bare Mo(110), reaction Ru(dmbd)(CO)3 → Ru(CO)3* + dmbd* (Ru(dmbd)(CO)3 = tricarbonyl(2,3-dimethylbutadiene)ruthenium), 1.12 nm² cell by optB88-vdW//r²SCAN+rVV10 (remark: not checked against measurements) -> ΔEr for forming the adsorbed products from the non-interacting reactants, with the surface annealed -5.17 eV
H/Ru(0001) (θ = 1 ML, fcc hollows), reaction H2 → H* + H*, 1.01 nm² surface unit cell by optB88-vdW//r²SCAN+rVV10 (remark: not checked against measurements; the product is barely a minimum) -> reaction energy before product desorption, relative to the separated reactants 0.95 eV
(2×1)-O/W(110) with 1/2 ML of O at 3-fold sites, reaction H2 → H* + H* (with one H going to the surface's O), 1.13 nm² surface unit cell by RPBE//r²SCAN+rVV10 (remark: not checked against measurements) -> reaction energy before product desorption, relative to the separated reactants 0.21 eV
methylated amorphous SiO2 (a model of SiOCH), with 2.8 Si-CH3 and 1.4 OH per nm², reaction O-H* + Si2Cl6 → O-Si(SiCl3)Cl2* + HCl, 1.45 nm² cell by optB88-vdW//r²SCAN+rVV10 (remark: not checked against measurements; one patch of a glass that a learned potential made; the slab may have a lower form) -> reaction energy before product desorption, relative to the separated reactants -0.96 eV, reaction energy to the fully separated products, referenced to the separated reactants -0.77 eV, desorption energy of the gaseous by-product 0.19 eV
reaction cyclo[C(CH2CH3)CH2CH2CHCH]* → EtCpH* + H* on Rh(211), EtCpH: 1-ethylcyclopentadiene by r²SCAN+rVV10//rev-vdW-DF2 (remark: not checked against measurements; the slab's lower magnetic state isn't used) -> ΔE_rxn (species adsorbed separately) -0.53 eV
(0001) surface of β-Si3N4 covered by 6.0 NH2 and 6.0 NH per nm², reaction N-SiH2Cl* + N2H4 → N-SiH2(NHNH2)* + HCl (co-reactant's ligand exchange; following N-H* + SiH2Cl2 → N-SiH2Cl* + HCl; the grafted Si is bonded to one NH of the surface), surface cell area 1.50 nm² by RPBE//r²SCAN+rVV10 (remark: not checked against measurements; other bonds change too) -> reaction energy with both reactants and products at infinite separation 0.69 eV, ΔE_rxn from the separated reactants to the adsorbed products, prior to desorption 0.11 eV, desorption energy of the gaseous product 0.58 eV
loss of one N atom from adsorbed HCN to the surface, forming CH* and N*, on Si-terminated CoSi2(111) by r²SCAN+rVV10//rev-vdW-DF2 (remark: not checked against measurements; the surface itself rearranges) -> ΔE_rxn (species adsorbed separately) 1.20 eV
the reaction cyclo[C(CH2CH3)CH2CH2CH2CH2]* → cyclo[C(CH2CH3)CH2CH2CH2CH]* + H* on Ir(211) by r²SCAN+rVV10//rev-vdW-DF2 (remark: not checked against measurements) -> ΔE_rxn (species adsorbed separately) -1.18 eV